DFT results

formula & symmetry & system & observed & theory & result \\
\hline
As1 Ga2 In2 P1 Sb2 & Pm, #6 & - & - & r2SCAN meta-GGA & volumetric mass density 5.353 g/cc; average nearest-neighbor distance 2.546 Å; a-axis lattice constant 7.081 Å; b-axis length 4.236 Å; cell length c 7.430 Å; β angle of the conventional unit cell 90.09 ° \\
N2 Ta1 V1 & Pmn2_1, #31 & - & - & r2SCAN meta-GGA & volumetric mass density 9.089 g/cc; average nearest-neighbor distance 1.925 Å; a-axis lattice constant 3.084 Å; b-axis length 5.566 Å; cell length c 5.533 Å; mean distance between the vanadium site and the 4 closest atoms 1.967 Å \\
In1 O1 Sr3 & Pm-3m, #221 & - & - & DFT (PBEsol) & volumetric mass density 4.800 g/cc; average nearest-neighbor distance 2.786 Å; a-axis lattice constant 5.145 Å; mean distance between the strontium site and the 2 closest atoms 2.572 Å \\
TbSCl & P4/nmm & - & - & DFT (PBEsol) & volumetric mass density 6.156 g/cc; average nearest-neighbor distance 2.746 Å; a-axis lattice constant 4.095 Å; cell length c 7.285 Å; mean distance between the chlorine site and the 8 closest atoms 2.860 Å \\
In1 Te2 Y1 & R3m, #160 & - & - & r2SCAN meta-GGA & volumetric mass density 5.517 g/cc; average nearest-neighbor distance 3.179 Å; a-axis lattice constant 4.389 Å; cell length c 24.84 Å; mean distance between the yttrium site and the 6 closest atoms 3.097 Å \\
Li6BiSb & P4/mmm & - & - & r2SCAN meta-GGA & volumetric mass density 4.290 g/cc; average nearest-neighbor distance 2.853 Å; average distance d_avg from Sb to the 8 nearest atoms 2.846 Å; average distance d_avg from Bi to the 8 nearest atoms 2.875 Å \\
Au1 In1 Ti1 & P6_3/mmc, #194 & - & - & r2SCAN meta-GGA & volumetric mass density 10.79 g/cc; average nearest-neighbor distance 2.775 Å; a-axis lattice constant 4.654 Å; cell length c 5.899 Å; mean distance between the gold site and the 11 closest atoms 2.941 Å \\
O5 S1 Ti3 & P31m, #157 & - & - & r2SCAN+D3(BJ) & volumetric mass density 3.392 g/cc; average nearest-neighbor distance 2.009 Å; a-axis lattice constant 5.259 Å; cell length c 5.225 Å; average distance d_avg from S to the 3 nearest atoms 2.424 Å; average distance d_avg from O to the 3 nearest atoms 1.963 Å \\
V6Mo3Al2Zn & Immm & - & - & DFT (PBEsol) & volumetric mass density 7.144 g/cc; average nearest-neighbor distance 2.605 Å; a-axis lattice constant 4.270 Å; b-axis length 6.067 Å; cell length c 12.79 Å; average distance d_avg from Al to the 8 nearest atoms 2.627 Å \\
Ti & Pm-3n & - & Ti (hcp, P63/mmc): density 4.507 g/cm³ (293 K) & r2SCAN meta-GGA & volumetric mass density 4.478 g/cc; average nearest-neighbor distance 2.686 Å; a-axis lattice constant 5.217 Å; average Ti-site bond length (first coordination sphere) 3.006 Å \\
ceria (CeO2) & Fm-3m & -1.5% uniaxial strain along [001] & unstrained CeO2 (cubic, Fm-3m): density 7.3 g/cm³ & r2SCAN meta-GGA & volumetric mass density 7.179 g/cc; average nearest-neighbor distance 2.347 Å; minimum first-shell coordination distance d_min of Ce 2.347 Å; maximum first-shell Ce–neighbour separation r_max 2.347 Å; strain averaged over the two transverse directions 0.346 % \\
Cd1 Hg1 Mg1 S3 & P3m1, #156 & - & - & DFT (PBEsol) & volumetric mass density 4.947 g/cc; average nearest-neighbor distance 2.491 Å; a-axis lattice constant 4.104 Å; cell length c 9.974 Å; mean distance between the sulfur site and the 4 closest atoms 2.508 Å \\
C2 F1 Hf3 & P-3m1, #164 & - & - & r2SCAN meta-GGA & volumetric mass density 12.04 g/cc; average nearest-neighbor distance 2.278 Å; a-axis lattice constant 3.342 Å; cell length c 8.244 Å; mean distance between the fluorine site and the 6 closest atoms 2.569 Å \\
C2 Ga1 Sb1 Sc4 & P-6m2, #187 & - & - & r2SCAN meta-GGA & volumetric mass density 4.663 g/cc; average nearest-neighbor distance 2.478 Å; a-axis lattice constant 3.365 Å; cell length c 14.35 Å; mean distance between the gallium site and the 12 closest atoms 3.189 Å \\
aluminum monosulfide & Pnnm, #58 & - & - & r2SCAN meta-GGA & volumetric mass density 2.114 g/cc; average nearest-neighbor distance 2.295 Å; a-axis lattice constant 5.538 Å; b-axis length 9.232 Å; cell length c 3.628 Å; mean distance between the aluminum site and the 4 closest atoms 2.374 Å \\
B2 Nb1 O6 Rb1 & R-3, #148 & - & - & r2SCAN meta-GGA & volumetric mass density 3.730 g/cc; average nearest-neighbor distance 1.597 Å; a-axis lattice constant 5.145 Å; cell length c 17.24 Å; mean distance between the rubidium site and the 6 closest atoms 3.044 Å \\
Y3CuSnSe7 & P63 & - & density 5.8564 g/cm³ (hexagonal, calculated from X-ray cell), a = 10.127, c = 6.359 Å (hexagonal) & HSE06 hybrid DFT & volumetric mass density 5.710 g/cc; average nearest-neighbor distance 2.547 Å; a-axis lattice constant 10.19 Å; cell length c 6.474 Å; mean distance between the yttrium site and the 9 closest atoms 3.111 Å \\
Cs1 In1 O4 Rb1 Y1 & P2/m, #10 & - & - & r2SCAN meta-GGA & volumetric mass density 5.924 g/cc; average nearest-neighbor distance 2.442 Å; a-axis lattice constant 5.935 Å; b-axis length 3.452 Å; cell length c 6.956 Å; β angle of the conventional unit cell 107.1 ° \\
Ag1 Li2 Na3 Sb2 & P3m1, #156 & - & - & r2SCAN meta-GGA & volumetric mass density 3.783 g/cc; average nearest-neighbor distance 2.913 Å; a-axis lattice constant 4.881 Å; cell length c 9.240 Å; average distance d_avg from Na to the 11 nearest atoms 3.223 Å; average distance d_avg from Ag to the 11 nearest atoms 3.088 Å \\
Nb5 Pt1 & Cmmm, #65 & - & - & r2SCAN meta-GGA & volumetric mass density 10.48 g/cc; average nearest-neighbor distance 2.793 Å; a-axis lattice constant 4.626 Å; b-axis length 13.54 Å; cell length c 3.335 Å; average Nb-site bond length (first coordination sphere) 2.994 Å \\
Ag3 C6 Co1 P6 & P-31m, #162 & - & - & r2SCAN meta-GGA & volumetric mass density 2.970 g/cc; average nearest-neighbor distance 1.747 Å; cell length c 7.834 Å; average P-site bond length (first coordination sphere) 1.582 Å \\
Cl4 Cs2 I2 Th1 & C2/m, #12 & - & - & r2SCAN meta-GGA & volumetric mass density 4.113 g/cc; average nearest-neighbor distance 2.989 Å; a-axis lattice constant 14.60 Å; b-axis length 7.827 Å; cell length c 6.317 Å; β angle of the conventional unit cell 91.65 ° \\
Cs2Mg3Zr2S8 & P-1 & - & - & r2SCAN meta-GGA & volumetric mass density 3.071 g/cc; average nearest-neighbor distance 2.603 Å; a-axis lattice constant 6.648 Å; b-axis length 7.968 Å; cell length c 8.941 Å; average Mg-site bond length (first coordination sphere) 2.495 Å \\
K2InF5 & P4/mmm & - & - & r2SCAN meta-GGA & volumetric mass density 3.080 g/cc; average nearest-neighbor distance 2.287 Å; a-axis lattice constant 6.122 Å; cell length c 4.143 Å; mean distance between the indium site and the 6 closest atoms 2.054 Å \\
indium(III) arsenate & I-4, #82 & - & - & HSE06 hybrid DFT & volumetric mass density 3.537 g/cc; average nearest-neighbor distance 1.744 Å; a-axis lattice constant 5.505 Å; cell length c 7.861 Å; mean distance between the arsenic site and the 4 closest atoms 1.686 Å \\
ordered Mg0.5Zn0.5O & P3m1, #156 & 4/4 superlattice & - & r2SCAN meta-GGA & volumetric mass density 4.271 g/cc; average nearest-neighbor distance 1.971 Å; a-axis lattice constant 3.259 Å; cell length c 20.57 Å; average distance d_avg from Zn to the 4 nearest atoms 1.980 Å; average distance d_avg from Mg to the 4 nearest atoms 1.969 Å \\
Ca2Cd3ZnO6 & C2 & - & - & DFT (PBEsol) & volumetric mass density 4.186 g/cc; average nearest-neighbor distance 2.096 Å; a-axis lattice constant 8.768 Å; b-axis length 8.614 Å; cell length c 6.080 Å; β angle of the conventional unit cell 90.71 ° \\
Hf4 Pt1 Rh1 & P4/mmm, #123 & - & - & r2SCAN meta-GGA & volumetric mass density 14.80 g/cc; average nearest-neighbor distance 2.845 Å; a-axis lattice constant 3.279 Å; cell length c 10.56 Å; mean distance between the rhodium site and the 8 closest atoms 2.832 Å \\
Ga4 N2 P1 Sb1 & Pm, #6 & - & - & r2SCAN meta-GGA & volumetric mass density 5.708 g/cc; average nearest-neighbor distance 2.094 Å; a-axis lattice constant 5.021 Å; b-axis length 3.535 Å; cell length c 7.534 Å; β angle of the conventional unit cell 90.46 ° \\
Hg3 Mg4 Se7 & R3, #146 & - & - & HSE06 hybrid DFT & volumetric mass density 5.375 g/cc; average nearest-neighbor distance 2.596 Å; a-axis lattice constant 11.31 Å; cell length c 10.47 Å; average distance d_avg from Mg to the 4 nearest atoms 2.579 Å \\
Cu3 Ta1 & P4/mmm, #123 & - & - & DFT (PBEsol) & volumetric mass density 11.59 g/cc; average nearest-neighbor distance 2.624 Å; a-axis lattice constant 3.711 Å; cell length c 3.867 Å; mean distance between the tantalum site and the 12 closest atoms 2.661 Å \\
B6 Ga2 N5 P3 & P3m1, #156 & - & - & r2SCAN meta-GGA & volumetric mass density 4.005 g/cc; average nearest-neighbor distance 1.717 Å; a-axis lattice constant 2.975 Å; cell length c 19.87 Å; average Ga-site bond length (first coordination sphere) 1.885 Å \\